DFT results

crystal, system, functional, interatomic Cl-C distance in the activated complex (bond cleaved by the reaction) [angstrom], lower limit of the imaginary vibrational frequency at the transition state [cm-1]
clean InP(110), "etch step CCl4(g) → CCl3 (near the surface, with no covalent bond to it) + Cl (on 1 In) (CCl4 breaking its C-Cl bond), cell area 1.47 nm²", r2SCAN+rVV10, 2.51, 190